Computed values

According to LAK + Landauer transport, N solute at the (11-24)[1-100] STGB in hcp Ru (interstitial solute, N/A = 1.55 nm⁻²) (remark: the same calculation in r2SCAN missed its lab check on pure metals' clean boundaries; may not be converged) has a segregation-induced change in GB specific resistance of -0.092 fΩ m², an area-specific resistance of 0.657 fΩ m², a mean reflection coefficient for electrons of 53.7 % and a Landauer conductance per unit area of 0.8182 ×10¹⁵ S/m².
At the PBEsol + Landauer transport level, Cl at the Σ9 (221)[1-10] symmetric tilt grain boundary in fcc Rh (substitutional (Rh replaced), solute loading 2.31 atoms per nm²) (remark: the same calculation in r2SCAN missed its lab check on pure metals' clean boundaries; may not be converged) shows a segregation-induced change in GB specific resistance of 0.061 fΩ m², an area-specific resistance of 0.468 fΩ m², a mean reflection coefficient for electrons of 51.3 % and a Landauer conductance per unit area of 1.095 ×10¹⁵ S/m².
At the PBEsol + Landauer transport level, Sc at the Σ5 (210)[001] symmetric tilt grain boundary in fcc Cu (substituting for Cu, 7.0 solute atoms per nm²) (remark: the same calculation in r2SCAN missed its lab check on pure metals' clean boundaries; the solute changed the boundary's structure; may not be converged) shows a segregation-induced change in GB specific resistance of 0.361 fΩ m², an area-specific resistance of 0.500 fΩ m², a mean reflection coefficient for electrons of 36.7 % and a Landauer conductance per unit area of 0.7344 ×10¹⁵ S/m².
According to r2SCAN + Landauer transport, O at the asymmetric 52.2° grain boundary (3 -4 0)/(2 -11 10) (Σ75) in CsCl-type NiAl (lowest arrangement found, 3.25 solute atoms per nm²) (remark: this method missed its lab check on pure metals' clean boundaries; includes any change in the boundary's own structure; a lower structure may exist; may depend on the cell's size; may not be converged) has a segregation-induced change in GB specific resistance of 0.292 fΩ m².
At the LAK + Landauer transport level, Mg at the Σ5 (310)[001] symmetric tilt boundary in body-centred cubic Mo (substitutional (Mo replaced), solute loading 3.19 atoms per nm²) (remark: the same calculation in r2SCAN missed its lab check on pure metals' clean boundaries; may not be converged) shows a segregation-induced change in GB specific resistance of 0.383 fΩ m², an area-specific resistance of 1.09 fΩ m², a mean reflection coefficient for electrons of 56.2 % and a Landauer conductance per unit area of 0.5179 ×10¹⁵ S/m².
At the LDA + Landauer transport level, Mn_Al substitution at the Σ3 (112)[1-10] STGB in CsCl-type RuAl (solute coverage 4.59 atoms/nm²) (remark: the same calculation in r2SCAN missed its lab check on pure metals' clean boundaries; what a magnetic solute adds depends strongly on the functional; may not be converged) shows a segregation-induced change in GB specific resistance of 0.577 fΩ m², an area-specific resistance of 1.20 fΩ m², a mean reflection coefficient for electrons of 62.0 % and a Landauer conductance per unit area of 0.5191 ×10¹⁵ S/m².